Relaxed structures from a DFT study of interstitial Ru in Zn4SeS3 (P-43m)

They can include metastable forms and reference structures, such as a clean host or a free molecule. Learned potentials proposed many of the starting structures, and made any amorphous part.

A periodic cell (RuS18Se6Zn24, charge +2), relaxed in HSE06:
49
Lattice="-5.4591 -5.4591 5.4591 -5.4591 5.4591 5.4591 -5.4591 0 -10.9182" pbc="T T T"
S -8.172 0.006 -8.144
Zn -6.879 1.429 -6.814
Se -5.459 0.012 -5.465
S -8.172 -2.863 -5.449
Se -10.893 0.01 -5.432
S -8.176 2.91 -5.448
Zn -9.472 1.427 -4.083
Zn -6.823 -1.419 -4.043
Zn -12.336 -1.331 -4.01
Zn -9.676 -3.888 -3.894
S -8.179 0.008 -2.753
S -10.818 2.834 -2.815
S -5.424 -2.69 -2.711
S -2.669 -0.006 -2.69
S -10.989 -2.626 -2.622
S -13.678 0.038 -2.563
S -5.346 2.63 -2.625
Zn -12.125 1.567 -1.543
Zn -6.802 -4.012 -1.408
Zn -9.486 -1.357 -1.374
Zn -4.016 -1.388 -1.368
Zn -6.857 1.356 -1.356
Zn -9.475 4.13 -1.426
S -8.195 -2.736 -0.015
Se -16.291 0.037 0.003
Ru -13.633 0.021 0.01
Se -10.976 0.038 0.022
Se -5.445 -0.029 0.014
S -8.21 2.743 -0.043
Zn -9.454 -4.111 1.405
Zn -6.877 -1.389 1.392
Zn -1.404 -1.358 1.4
Zn -4.034 1.358 1.381
Zn -9.512 1.464 1.432
Zn -6.886 4.071 1.362
Zn -12.095 -1.544 1.564
S -13.589 0.036 2.583
S -5.545 2.632 2.647
S -5.467 -2.689 2.734
S -8.22 -0.005 2.715
Zn -4.262 3.925 3.914
Zn -6.837 -3.996 4.053
Zn -9.468 -1.387 4.118
Zn -4.067 -1.421 4.068
Zn -6.895 1.351 4.078
S -8.142 -2.715 5.522
Se -10.905 0.012 5.471
S -8.154 2.726 5.496
Zn -9.549 1.45 6.889

A periodic cell (RuS18Se6Zn24, charge +1, net moment 1 μB), relaxed in HSE06:
49
Lattice="-5.4591 -5.4591 5.4591 -5.4591 5.4591 5.4591 -5.4591 0 -10.9182" pbc="T T T"
Zn -6.853 1.323 -6.858
S -8.187 -2.606 -5.461
Se -5.395 -0.006 -5.478
S -8.188 2.632 -5.459
Zn -9.523 1.322 -4.06
Zn -9.605 -3.831 -4.014
Zn -12.378 -1.356 -3.99
Zn -6.82 -1.335 -4.037
S -10.848 2.782 -2.8
S -10.986 -2.678 -2.662
S -5.446 -2.692 -2.731
S -8.198 -0.008 -2.693
S -2.681 -0.008 -2.693
S -5.388 2.646 -2.669
S -13.688 0.023 -2.575
Zn -9.457 4.103 -1.47
Zn -6.835 -4.043 -1.45
Zn -9.536 -1.39 -1.367
Zn -4.035 -1.401 -1.383
Zn -6.866 1.374 -1.358
Zn -12.228 1.631 -1.449
S -8.19 -2.745 -0.024
Se -16.304 0.017 -0.011
Ru -13.646 0.003 -0.002
Se -10.99 0.02 0.007
Se -5.458 -0.029 -0.001
S -8.205 2.743 -0.03
Zn -9.453 -4.097 1.404
Zn -6.882 -1.401 1.382
Zn -9.55 1.442 1.397
Zn -4.05 1.373 1.356
Zn -6.875 4.072 1.374
Zn -12.201 -1.615 1.453
S -13.604 0.02 2.573
S -5.47 -2.691 2.73
S -8.235 -0.007 2.691
S -2.718 -0.007 2.692
S -5.527 2.646 2.666
Zn -4.097 -1.335 4.035
Zn -4.174 3.842 4.006
Zn -6.826 -4.017 4.061
Zn -9.501 -1.387 4.084
Zn -6.923 1.362 4.054
S -8.171 -2.715 5.487
Se -10.918 0.015 5.458
Se -5.521 -0.006 5.476
S -8.185 2.714 5.482
Zn -6.84 4.069 6.825
Zn -9.542 1.416 6.908

A periodic cell (RuS18Se6Zn24, net moment 2 μB), relaxed in HSE06 with forces of up to 0.12 eV/Å left:
49
Lattice="-5.4591 -5.4591 5.4591 -5.4591 5.4591 5.4591 -5.4591 0 -10.9182" pbc="T T T"
Zn -9.521 -1.391 -6.854
Zn -6.881 1.375 -6.845
S -8.186 -2.697 -5.462
Se -5.445 -0.007 -5.466
S -8.187 2.707 -5.459
Zn -6.854 -1.39 -4.065
Zn -9.495 1.374 -4.076
Zn -9.618 -3.956 -3.977
S -10.857 2.783 -2.787
S -10.975 -2.677 -2.675
S -5.459 -2.72 -2.736
S -8.179 -0.004 -2.718
S -2.726 0.001 -2.737
S -5.405 2.677 -2.684
Zn -12.216 1.508 -1.485
Zn -6.85 -4.053 -1.412
Zn -9.504 -1.387 -1.378
Zn -4.059 -1.397 -1.411
Zn -6.865 1.383 -1.376
Zn -9.481 4.085 -1.405
S -8.168 -2.727 -0.003
Ru -13.647 0.016 -0.005
Se -10.89 0.017 0.004
Se -5.457 -0.019 0
Se -0.027 0.014 -0.008
S -8.189 2.728 -0.001
Zn -9.493 -4.074 1.375
Zn -6.859 -1.397 1.409
Zn -1.413 -1.388 1.378
Zn -9.515 1.411 1.413
Zn -4.05 1.383 1.374
Zn -6.87 4.077 1.376
Zn -12.213 -1.486 1.475
S -5.458 -2.719 2.733
S -13.63 0.014 2.73
S -8.19 0.001 2.736
S -2.737 -0.004 2.715
S -5.512 2.677 2.68
Zn -6.86 -4.046 4.046
Zn -4.165 3.97 3.985
Zn -9.507 -1.383 4.081
Zn -6.883 1.386 4.084
S -8.186 -2.729 5.457
Se -10.916 0.013 5.46
Se -5.472 -0.008 5.463
S -8.209 2.734 5.459
Zn -6.895 -1.374 6.864
Zn -9.525 1.407 6.872
S -8.203 0.015 8.188

A periodic cell (RuS18Se6Zn24, charge -1, net moment 1 μB), relaxed in HSE06:
49
Lattice="-5.4591 -5.4591 5.4591 -5.4591 5.4591 5.4591 -5.4591 0 -10.9182" pbc="T T T"
Zn -6.902 1.38 -6.974
S -8.267 -2.744 -5.554
Se -5.488 0.012 -5.564
S -8.239 2.685 -5.584
Se -10.793 -5.366 -5.356
Zn -6.965 -1.354 -4.234
Zn -4.107 1.302 -4.067
Zn -9.591 1.461 -4.138
Zn -8.74 -3.458 -3.288
S -11.012 -2.744 -2.822
S -8.241 0.123 -2.796
S -11.03 2.682 -2.778
S -5.469 2.681 -2.769
S -2.682 0.014 -2.747
Ru -7.203 -2.18 -1.728
Zn -9.687 -1.356 -1.523
Zn -12.429 1.37 -1.453
Zn -4.015 -1.385 -1.432
Zn -6.885 1.417 -1.427
Zn -9.619 3.925 -1.417
Se -11.016 0.004 -0.04
Se -5.502 -0.029 -0.036
S -8.217 2.685 -0.008
S -8.391 -2.58 0.172
Zn -12.339 -1.535 1.29
Zn -1.362 -1.334 1.296
Zn -9.547 1.32 1.339
Zn -6.893 -1.399 1.442
Zn -4.091 1.386 1.368
Zn -6.903 3.987 1.417
S -10.747 2.899 2.522
S -5.49 -2.75 2.699
S -13.716 -0.297 2.659
S -2.775 -0.037 2.662
S -5.489 2.688 2.728
S -8.225 0.015 2.751
Zn -9.504 -1.482 4.004
Zn -4.108 -1.41 4.005
Zn -12.333 0.949 4.04
Zn -6.763 -4.153 4.102
Zn -6.896 1.401 4.069
Zn -4.171 4.112 4.069
S -8.201 -2.801 5.396
Se -5.5 -0.023 5.424
S -8.205 2.741 5.449
Se -10.859 -0.154 5.506
Zn -6.927 -1.427 6.789
Zn -9.547 1.417 6.822
S -8.255 -0.038 8.124

A periodic cell (RuS18Se6Zn24, charge -2), relaxed in HSE06:
49
Lattice="-5.4591 -5.4591 5.4591 -5.4591 5.4591 5.4591 -5.4591 0 -10.9182" pbc="T T T"
Zn -6.878 1.376 -6.964
S -8.268 -2.741 -5.565
S -8.239 2.704 -5.616
Se -5.522 -0.023 -5.528
Se -10.796 -5.369 -5.365
Zn -9.619 1.523 -4.164
Zn -7.027 -1.355 -4.115
Zn -4.07 1.293 -4.113
Zn -8.706 -3.47 -3.252
S -11.022 -2.745 -2.825
S -8.277 0.244 -2.828
S -11.06 2.703 -2.775
S -5.45 2.662 -2.776
S -2.67 0.016 -2.736
Ru -7.198 -2.224 -1.731
Zn -9.578 -1.352 -1.588
Zn -4.014 -1.389 -1.434
Zn -12.426 1.37 -1.432
Zn -6.891 1.43 -1.434
Zn -9.629 3.913 -1.39
Se -10.991 -0.026 -0.075
Se -5.509 -0.031 -0.045
S -8.222 2.665 0.013
S -8.404 -2.546 0.209
Zn -12.315 -1.548 1.28
Zn -1.373 -1.317 1.304
Zn -6.897 -1.402 1.436
Zn -9.589 1.303 1.368
Zn -4.103 1.387 1.355
Zn -6.919 3.979 1.42
S -10.704 2.908 2.532
S -5.48 -2.743 2.696
S -13.725 -0.361 2.651
S -2.784 -0.019 2.659
S -5.493 2.685 2.73
S -8.214 0.017 2.762
Zn -9.504 -1.488 3.986
Zn -4.092 -1.412 4.006
Zn -12.348 0.938 4.035
Zn -4.165 4.123 4.05
Zn -6.756 -4.146 4.093
Zn -6.904 1.402 4.078
S -8.2 -2.801 5.39
Se -5.5 -0.021 5.423
Se -10.862 -0.182 5.507
S -8.203 2.746 5.461
Zn -6.925 -1.434 6.796
Zn -9.562 1.408 6.807
S -8.255 -0.027 8.112

A periodic cell (RuS18Se6Zn24, charge +4, net moment 2 μB), relaxed in HSE06:
49
Lattice="-5.4591 -5.4591 5.4591 -5.4591 5.4591 5.4591 -5.4591 0 -10.9182" pbc="T T T"
S -8.171 0.003 -8.169
Zn -6.877 1.39 -6.834
S -8.188 -2.892 -5.463
Se -10.901 0.008 -5.458
Se -5.475 0.005 -5.463
S -8.188 2.921 -5.462
Zn -9.499 1.388 -4.085
Zn -6.814 -1.403 -4.015
Zn -9.665 -3.828 -3.835
S -10.804 2.856 -2.859
S -8.203 0.002 -2.75
S -5.441 -2.701 -2.717
S -2.666 -0.032 -2.693
S -11.027 -2.607 -2.607
S -13.696 0.033 -2.552
S -5.345 2.59 -2.607
Zn -12.166 1.639 -1.629
Zn -6.785 -3.985 -1.367
Zn -9.47 -1.387 -1.393
Zn -4.018 -1.396 -1.379
Zn -9.505 4.11 -1.402
Zn -6.873 1.329 -1.345
S -8.235 2.72 -0.058
S -8.227 -2.746 -0.009
Se -5.46 -0.063 0
Se -16.197 0.039 -0.02
Ru -13.642 0.016 -0.006
Se -11.094 0.031 0.017
Zn -4.046 1.329 1.346
Zn -6.906 4.054 1.347
Zn -9.456 -4.137 1.412
Zn -6.9 -1.396 1.381
Zn -1.444 -1.382 1.39
Zn -9.495 1.486 1.462
Zn -12.125 -1.622 1.625
S -13.596 0.032 2.551
S -5.574 2.59 2.607
S -5.474 -2.701 2.717
S -8.253 -0.032 2.692
Zn -4.253 3.837 3.834
Zn -6.881 -3.974 3.998
Zn -4.102 -1.401 4.014
Zn -6.921 1.321 4.046
Zn -9.472 -1.406 4.114
S -8.143 -2.74 5.515
Se -10.919 -0.019 5.459
S -8.145 2.714 5.468
Zn -9.592 1.476 6.822
Zn -6.87 -1.351 6.858

A periodic cell (RuS18Se6Zn24, charge -4), relaxed in HSE06:
49
Lattice="-5.4591 -5.4591 5.4591 -5.4591 5.4591 5.4591 -5.4591 0 -10.9182" pbc="T T T"
Zn -6.893 1.207 -6.799
S -8.225 -2.717 -5.558
Se -5.311 -0.219 -5.647
S -8.312 2.619 -5.603
Se -10.83 -5.412 -5.346
Zn -4.031 1.226 -4.195
Zn -6.704 -1.529 -4.125
Zn -9.597 1.349 -4.083
Zn -8.963 -3.027 -3.25
S -7.933 0.23 -3.029
S -11.063 2.616 -2.77
S -11.264 -2.753 -2.712
S -2.66 -0.06 -2.713
Zn -7.238 2.032 -1.899
Ru -7.639 -1.613 -1.767
Zn -9.155 3.723 -1.818
Zn -4.042 -1.388 -1.368
Zn -12.413 1.326 -1.374
Zn -9.917 -1.303 -1.307
Se -5.549 0.022 -0.137
S -7.974 -2.889 0.182
Se -11.245 -0.074 0.203
S -8.168 2.621 0.165
Zn -9.508 1.179 1.33
Zn -4.123 1.294 1.318
Zn -6.755 -1.417 1.379
Zn -6.845 4.016 1.393
Zn -12.825 -1.732 1.733
S -10.66 -2.758 2.585
S -13.79 0.24 2.628
S -5.432 -2.796 2.743
S -8.105 -0.068 2.731
S -2.791 -0.074 2.667
S -10.649 2.636 2.712
S -5.442 2.68 2.705
Zn -12.295 1.414 3.89
Zn -9.455 -1.472 3.997
Zn -4.072 -1.436 4.032
Zn -6.864 1.389 4.032
Zn -6.784 -4.176 4.099
Zn -4.158 4.077 4.089
S -8.211 -2.828 5.411
Se -10.919 -0.084 5.362
Se -5.542 -0.086 5.43
S -8.182 2.686 5.456
Zn -7.016 -1.443 6.822
Zn -9.583 1.357 6.786
Zn -6.829 4.06 6.8
S -8.297 -0.027 8.144

A periodic cell (RuS18Se6Zn24, charge -3, net moment 1 μB), relaxed in HSE06:
49
Lattice="-5.4591 -5.4591 5.4591 -5.4591 5.4591 5.4591 -5.4591 0 -10.9182" pbc="T T T"
Zn -6.896 1.347 -6.935
S -8.277 -2.759 -5.65
S -8.244 2.724 -5.63
Se -5.568 -0.067 -5.474
Se -10.806 -5.356 -5.365
Zn -9.606 1.575 -4.151
Zn -4.083 1.262 -4.089
Zn -7.106 -1.439 -4.033
Zn -8.709 -3.44 -3.255
S -11.1 -2.769 -2.818
S -8.268 0.348 -2.808
S -11.078 2.725 -2.783
S -5.433 2.694 -2.788
S -2.676 0.005 -2.703
Ru -7.177 -2.285 -1.687
Zn -9.517 -1.419 -1.655
Zn -12.409 1.352 -1.452
Zn -4.034 -1.408 -1.387
Zn -6.889 1.521 -1.432
Zn -9.648 3.915 -1.372
Se -10.95 -0.043 -0.108
Se -5.495 0.041 -0.054
S -8.229 2.694 0.04
S -8.428 -2.579 0.261
Zn -12.301 -1.536 1.26
Zn -6.854 -1.435 1.349
Zn -1.387 -1.296 1.311
Zn -4.11 1.445 1.338
Zn -9.567 1.287 1.377
Zn -6.925 3.985 1.451
S -13.753 -0.399 2.63
S -2.811 0.007 2.639
S -10.644 2.866 2.577
S -5.478 -2.744 2.674
S -8.158 -0.001 2.736
S -5.492 2.702 2.758
Zn -9.468 -1.477 3.957
Zn -4.094 -1.404 3.975
Zn -12.377 0.88 4.019
Zn -6.754 -4.132 4.079
Zn -6.901 1.392 4.085
S -8.179 -2.778 5.375
Se -5.475 -0.01 5.436
Se -10.858 -0.218 5.498
S -8.192 2.737 5.481
Zn -6.924 -1.421 6.8
Zn -9.585 1.402 6.783
S -8.266 -0.019 8.093
Zn -9.619 -1.31 9.51

A periodic cell (RuS18Se6Zn24, charge +3, net moment 1 μB), relaxed in DD-RSH-CAM:
49
Lattice="-5.4591 -5.4591 5.4591 -5.4591 5.4591 5.4591 -5.4591 0 -10.9182" pbc="T T T"
S -8.161 0.007 -8.147
Zn -6.881 1.417 -6.808
Se -5.458 0.013 -5.463
S -8.18 -2.882 -5.45
Se -10.891 0.013 -5.433
S -8.181 2.941 -5.448
Zn -9.471 1.413 -4.081
Zn -6.814 -1.411 -4.03
Zn -12.335 -1.322 -4.013
Zn -9.695 -3.817 -3.858
S -10.792 2.864 -2.849
S -5.422 -2.687 -2.712
S -8.185 0.006 -2.75
S -2.646 -0.017 -2.668
S -11.019 -2.592 -2.584
S -5.323 2.598 -2.596
S -13.69 0.048 -2.506
Zn -12.11 1.633 -1.569
Zn -6.784 -3.993 -1.393
Zn -9.471 -1.36 -1.362
Zn -4.008 -1.395 -1.363
Zn -9.477 4.134 -1.423
Zn -6.855 1.34 -1.342
S -8.217 2.743 -0.06
S -8.207 -2.751 -0.011
Se -5.445 -0.05 0.012
Ru -13.64 0.026 0.009
Se -11.025 0.05 0.021
Se -16.237 0.05 0.001
Zn -9.439 -4.134 1.423
Zn -6.883 -1.394 1.386
Zn -1.411 -1.358 1.387
Zn -4.034 1.339 1.366
Zn -9.499 1.488 1.438
Zn -6.896 4.07 1.354
Zn -12.065 -1.595 1.588
S -13.587 0.048 2.527
S -5.574 2.597 2.616
S -5.469 -2.682 2.732
S -8.244 -0.019 2.694
Zn -4.283 3.854 3.884
Zn -6.841 -3.971 4.046
Zn -9.458 -1.393 4.125
Zn -4.076 -1.409 4.05
Zn -6.912 1.324 4.062
S -8.133 -2.716 5.541
Se -10.904 0.003 5.47
S -8.139 2.713 5.494
Zn -9.568 1.473 6.87

A periodic cell (RuS18Se6Zn24, charge +2), relaxed in DD-RSH-CAM:
49
Lattice="-5.4591 -5.4591 5.4591 -5.4591 5.4591 5.4591 -5.4591 0 -10.9182" pbc="T T T"
S -8.17 0.005 -8.138
Zn -9.522 -1.427 -6.846
Zn -6.885 1.435 -6.807
Se -5.462 0.012 -5.466
S -8.172 -2.875 -5.449
Se -10.889 0.01 -5.431
S -8.176 2.927 -5.449
Zn -9.466 1.434 -4.09
Zn -6.827 -1.424 -4.048
Zn -12.34 -1.319 -4.004
Zn -9.683 -3.879 -3.885
S -8.18 0.008 -2.758
S -10.809 2.846 -2.826
S -5.424 -2.688 -2.712
S -2.663 -0.011 -2.686
S -10.998 -2.613 -2.611
S -5.338 2.618 -2.616
S -13.681 0.043 -2.549
Zn -12.117 1.575 -1.552
Zn -6.803 -4.015 -1.413
Zn -4.013 -1.394 -1.366
Zn -9.488 -1.347 -1.368
Zn -6.858 1.349 -1.354
Zn -9.471 4.143 -1.433
S -8.216 2.743 -0.052
S -8.199 -2.741 -0.018
Se -16.281 0.042 0.002
Ru -13.633 0.024 0.01
Se -10.987 0.042 0.023
Se -5.445 -0.038 0.014
Zn -9.451 -4.119 1.406
Zn -6.88 -1.395 1.391
Zn -1.402 -1.348 1.393
Zn -4.033 1.352 1.38
Zn -9.516 1.463 1.427
Zn -6.889 4.067 1.356
Zn -12.087 -1.55 1.572
S -13.586 0.041 2.57
S -5.554 2.621 2.637
S -5.467 -2.688 2.736
S -8.227 -0.011 2.71
Zn -4.27 3.92 3.907
Zn -6.834 -3.997 4.058
Zn -9.465 -1.392 4.123
Zn -6.899 1.342 4.077
S -8.137 -2.715 5.532
Se -10.905 0.012 5.471
S -8.15 2.721 5.5
Zn -9.547 1.447 6.893

A periodic cell (RuS18Se6Zn24, charge +1, net moment 1 μB), relaxed in DD-RSH-CAM:
49
Lattice="-5.4591 -5.4591 5.4591 -5.4591 5.4591 5.4591 -5.4591 0 -10.9182" pbc="T T T"
Zn -6.855 1.325 -6.854
S -8.187 -2.616 -5.461
Se -5.394 -0.006 -5.478
S -8.188 2.645 -5.459
Zn -9.52 1.324 -4.065
Zn -9.611 -3.83 -4.006
Zn -12.382 -1.349 -3.986
Zn -6.82 -1.338 -4.038
S -10.841 2.789 -2.808
S -10.993 -2.671 -2.654
S -5.445 -2.692 -2.732
S -8.199 -0.009 -2.695
S -2.677 -0.011 -2.688
S -5.382 2.64 -2.662
S -13.69 0.027 -2.566
Zn -6.836 -4.046 -1.453
Zn -12.223 1.632 -1.457
Zn -9.453 4.11 -1.475
Zn -9.538 -1.385 -1.361
Zn -4.033 -1.405 -1.382
Zn -6.867 1.371 -1.356
S -8.192 -2.749 -0.026
Se -16.297 0.02 -0.01
Ru -13.646 0.005 -0.002
Se -10.996 0.023 0.007
Se -5.458 -0.034 -0.001
S -8.208 2.745 -0.035
Zn -9.449 -4.102 1.407
Zn -6.883 -1.405 1.381
Zn -9.552 1.441 1.392
Zn -4.049 1.37 1.354
Zn -6.877 4.071 1.37
Zn -12.195 -1.614 1.458
S -13.603 0.025 2.564
S -5.471 -2.692 2.731
S -8.24 -0.01 2.686
S -2.717 -0.008 2.693
S -5.533 2.64 2.659
Zn -4.096 -1.338 4.037
Zn -4.181 3.844 4
Zn -6.824 -4.019 4.066
Zn -9.499 -1.388 4.087
Zn -6.926 1.358 4.051
S -8.168 -2.714 5.491
Se -10.918 0.016 5.458
Se -5.522 -0.006 5.476
S -8.183 2.71 5.484
Zn -6.838 4.074 6.819
Zn -9.541 1.414 6.911

A periodic cell (RuS18Se6Zn24, net moment 2 μB), relaxed in DD-RSH-CAM:
49
Lattice="-5.4591 -5.4591 5.4591 -5.4591 5.4591 5.4591 -5.4591 0 -10.9182" pbc="T T T"
Zn -6.877 1.38 -6.845
S -8.187 -2.698 -5.462
Se -5.446 -0.001 -5.466
S -8.188 2.709 -5.46
Zn -6.85 -1.393 -4.065
Zn -9.497 1.379 -4.074
Zn -9.613 -3.963 -3.981
S -10.867 2.781 -2.786
S -10.967 -2.679 -2.677
S -5.453 -2.718 -2.731
S -8.179 -0.004 -2.725
S -2.72 -0.005 -2.734
S -5.409 2.679 -2.684
Zn -12.219 1.5 -1.48
Zn -6.849 -4.048 -1.408
Zn -9.501 -1.386 -1.38
Zn -4.055 -1.397 -1.407
Zn -6.865 1.38 -1.379
Zn -9.488 4.084 -1.407
S -8.178 -2.729 0.002
Ru -13.647 0.012 -0.004
Se -10.881 0.016 0.008
Se -5.458 -0.018 -0.001
Se -0.035 0.015 -0.011
S -8.187 2.731 -0.009
Zn -9.495 -4.077 1.383
Zn -6.861 -1.397 1.406
Zn -1.416 -1.386 1.379
Zn -9.512 1.417 1.411
Zn -4.051 1.379 1.377
Zn -6.868 4.071 1.376
Zn -12.218 -1.482 1.475
S -5.463 -2.718 2.73
S -13.63 0.016 2.735
S -8.197 -0.005 2.732
S -2.736 -0.002 2.723
S -5.507 2.678 2.682
Zn -6.864 -4.042 4.047
Zn -4.159 3.975 3.984
Zn -9.507 -1.389 4.082
Zn -4.066 -1.392 4.063
Zn -6.881 1.381 4.075
S -8.187 -2.728 5.467
Se -10.917 0.009 5.458
Se -5.469 -0.001 5.464
S -8.197 2.729 5.454
Zn -6.888 -1.374 6.866
Zn -9.527 1.411 6.867
S -8.203 0.019 8.182

A periodic cell (RuS18Se6Zn24, charge -1, net moment 1 μB), relaxed in DD-RSH-CAM with forces of up to 0.13 eV/Å left:
49
Lattice="-5.4591 -5.4591 5.4591 -5.4591 5.4591 5.4591 -5.4591 0 -10.9182" pbc="T T T"
Zn -6.9 1.377 -6.981
Se -5.487 0.014 -5.567
S -8.239 2.683 -5.592
S -8.274 -2.749 -5.548
Se -10.769 -5.346 -5.333
Zn -6.962 -1.356 -4.238
Zn -4.109 1.292 -4.058
Zn -9.59 1.464 -4.139
Zn -8.737 -3.46 -3.283
S -11.006 -2.748 -2.83
S -8.243 0.118 -2.801
S -11.037 2.679 -2.778
S -5.471 2.68 -2.769
S -2.674 0.012 -2.736
Ru -7.189 -2.16 -1.709
Zn -9.688 -1.358 -1.522
Zn -12.437 1.367 -1.452
Zn -4.024 -1.391 -1.438
Zn -6.887 1.413 -1.429
Zn -9.623 3.921 -1.416
Se -11.02 0.004 -0.042
Se -5.506 -0.033 -0.036
S -8.216 2.685 -0.008
S -8.403 -2.596 0.164
Zn -12.338 -1.539 1.285
Zn -1.352 -1.323 1.295
Zn -9.544 1.313 1.334
Zn -6.901 -1.406 1.436
Zn -4.096 1.388 1.369
Zn -6.902 3.99 1.415
S -10.756 2.887 2.512
S -5.492 -2.752 2.698
S -13.715 -0.298 2.659
S -2.779 -0.04 2.66
S -5.488 2.696 2.733
S -8.222 0.014 2.751
Zn -9.505 -1.482 4.001
Zn -4.111 -1.41 4.007
Zn -12.334 0.968 4.037
Zn -6.752 -4.154 4.115
Zn -6.896 1.403 4.07
Zn -4.171 4.122 4.076
S -8.204 -2.804 5.395
Se -5.5 -0.021 5.425
S -8.199 2.751 5.448
Se -10.858 -0.147 5.503
Zn -6.927 -1.428 6.786
Zn -9.544 1.423 6.818
S -8.259 -0.039 8.119

A periodic cell (RuS18Se6Zn24, charge -2), relaxed in DD-RSH-CAM:
49
Lattice="-5.4591 -5.4591 5.4591 -5.4591 5.4591 5.4591 -5.4591 0 -10.9182" pbc="T T T"
Zn -6.873 1.371 -6.969
S -8.274 -2.746 -5.555
S -8.238 2.702 -5.627
Se -5.523 -0.026 -5.528
Se -10.773 -5.35 -5.344
Zn -9.622 1.533 -4.167
Zn -7.026 -1.357 -4.109
Zn -4.071 1.284 -4.11
Zn -8.699 -3.476 -3.246
S -11.012 -2.751 -2.831
S -8.282 0.244 -2.834
S -11.071 2.701 -2.774
S -5.449 2.657 -2.776
S -2.663 0.018 -2.726
Ru -7.187 -2.207 -1.72
Zn -9.572 -1.354 -1.588
Zn -4.021 -1.391 -1.44
Zn -12.435 1.365 -1.43
Zn -6.892 1.424 -1.434
Zn -9.634 3.905 -1.388
Se -10.995 -0.031 -0.08
Se -5.511 -0.035 -0.044
S -8.221 2.662 0.015
S -8.411 -2.558 0.197
Zn -12.313 -1.556 1.274
Zn -1.365 -1.305 1.303
Zn -6.905 -1.406 1.43
Zn -9.59 1.296 1.362
Zn -4.108 1.39 1.356
Zn -6.92 3.981 1.42
S -10.716 2.895 2.528
S -5.482 -2.743 2.694
S -13.726 -0.369 2.651
S -2.788 -0.019 2.658
S -5.492 2.694 2.736
S -8.213 0.018 2.761
Zn -9.505 -1.488 3.983
Zn -4.094 -1.412 4.009
Zn -12.352 0.957 4.031
Zn -6.744 -4.144 4.105
Zn -6.902 1.404 4.079
S -8.202 -2.802 5.391
Se -5.499 -0.02 5.425
Se -10.863 -0.178 5.503
S -8.198 2.757 5.459
Zn -6.923 -1.436 6.796
Zn -9.562 1.415 6.801
S -8.258 -0.027 8.105
Zn -9.625 -1.325 9.514

A periodic cell (RuS18Se6Zn24, charge +4, net moment 2 μB), relaxed in DD-RSH-CAM with forces of up to 0.12 eV/Å left:
49
Lattice="-5.4591 -5.4591 5.4591 -5.4591 5.4591 5.4591 -5.4591 0 -10.9182" pbc="T T T"
S -8.17 0.003 -8.165
Zn -6.883 1.396 -6.832
S -8.188 -2.911 -5.463
Se -10.893 0.009 -5.457
Se -5.483 0.006 -5.463
S -8.187 2.953 -5.462
Zn -9.492 1.394 -4.087
Zn -6.814 -1.407 -4.012
Zn -3.99 1.308 -4.04
Zn -9.69 -3.812 -3.819
S -10.79 2.879 -2.878
S -8.203 0.004 -2.755
S -5.44 -2.701 -2.716
S -2.656 -0.042 -2.686
S -11.041 -2.584 -2.588
S -5.327 2.572 -2.591
S -13.699 0.042 -2.531
Zn -12.141 1.654 -1.645
Zn -6.782 -3.984 -1.367
Zn -9.465 -1.379 -1.385
Zn -4.017 -1.406 -1.376
Zn -9.502 4.125 -1.407
Zn -6.867 1.32 -1.337
S -8.244 2.72 -0.072
S -8.234 -2.757 -0.011
Se -5.46 -0.08 0
Se -16.198 0.049 -0.018
Ru -13.642 0.02 -0.005
Se -11.092 0.044 0.014
Zn -4.051 1.319 1.337
Zn -6.913 4.047 1.338
Zn -6.901 -1.406 1.378
Zn -1.448 -1.374 1.381
Zn -9.491 1.492 1.464
Zn -12.095 -1.63 1.641
S -13.593 0.04 2.529
S -5.59 2.571 2.59
S -5.476 -2.702 2.716
S -8.264 -0.042 2.685
Zn -4.282 3.829 3.817
Zn -6.884 -3.968 3.996
Zn -4.103 -1.405 4.011
Zn -6.928 1.307 4.039
Zn -9.465 -1.413 4.123
S -8.135 -2.74 5.529
Se -10.919 -0.023 5.459
S -8.139 2.703 5.471
Zn -9.596 1.477 6.822
Zn -6.873 -1.336 6.863

A periodic cell (RuS18Se6Zn24, charge -4), relaxed in DD-RSH-CAM with forces of up to 0.11 eV/Å left:
49
Lattice="-5.4591 -5.4591 5.4591 -5.4591 5.4591 5.4591 -5.4591 0 -10.9182" pbc="T T T"
Zn -6.891 1.189 -6.798
Se -5.3 -0.241 -5.66
S -8.304 2.617 -5.611
S -8.232 -2.72 -5.547
Se -10.816 -5.391 -5.331
Zn -4.027 1.204 -4.199
Zn -6.695 -1.542 -4.124
Zn -9.58 1.366 -4.068
Zn -8.964 -3.012 -3.24
S -7.92 0.206 -3.04
S -11.075 2.611 -2.757
S -11.269 -2.756 -2.708
S -2.651 -0.058 -2.704
Zn -7.216 2.004 -1.882
Ru -7.621 -1.608 -1.753
Zn -9.162 3.731 -1.802
Zn -4.059 -1.377 -1.372
Zn -12.422 1.315 -1.364
Zn -9.898 -1.314 -1.306
Se -5.57 0.05 -0.156
S -7.988 -2.894 0.173
Se -11.254 -0.094 0.208
S -8.175 2.612 0.171
Zn -9.51 1.157 1.328
Zn -4.133 1.302 1.316
Zn -6.762 -1.411 1.362
Zn -6.847 4.016 1.389
Zn -12.807 -1.724 1.725
S -10.657 -2.763 2.564
S -13.805 0.242 2.613
S -5.436 -2.787 2.732
S -8.099 -0.071 2.737
S -2.802 -0.075 2.66
S -10.649 2.623 2.709
S -5.44 2.694 2.712
Zn -12.306 1.411 3.887
Zn -9.459 -1.477 3.991
Zn -4.078 -1.432 4.039
Zn -6.865 1.399 4.034
Zn -6.774 -4.167 4.105
Zn -4.154 4.09 4.098
S -8.213 -2.827 5.411
Se -10.923 -0.086 5.353
Se -5.54 -0.073 5.441
S -8.185 2.706 5.454
Zn -7.015 -1.439 6.821
Zn -9.587 1.365 6.774
Zn -6.819 4.069 6.803
S -8.305 -0.021 8.138
